Calculations on lead on the vanadium site (Pb_V) in CaV2O6 in C2/m (1 in 6) with r2SCAN yield a lattice constant a of 10.20 Å, a lattice constant b of 3.692 Å, a lattice constant c of 7.249 Å, a mean distance from the doped site to its 5 nearest neighbours of 2.108 Å and a change in volume per atom of 3.791 %.
With HSE06, we obtain for Cu2GaBS4 in C2 a lattice constant a of 7.338 Å, a lattice constant b of 9.816 Å, a lattice constant c of 5.189 Å, a density of 4.221 g/cm³, a mean distance to the nearest neighbour of 2.078 Å and a mean distance from B to its 4 nearest neighbours of 1.938 Å.
With r2SCAN, we obtain for mercury on the aluminum site (Hg_Al) in ZrAuAl2 in P4/mmm (1 in 16) a lattice constant a of 4.187 Å, a lattice constant c of 4.015 Å, a mean distance from the doped site to its 12 nearest neighbours of 2.974 Å and a change in volume per atom of 1.208 %.
With r2SCAN, we obtain for Sb substituting for Nb in Nb in Im-3m (1 in 54) a lattice constant a of 3.305 Å, a mean distance from the doped site to its 8 nearest neighbours of 2.921 Å and a change in volume per atom of 0.179 %.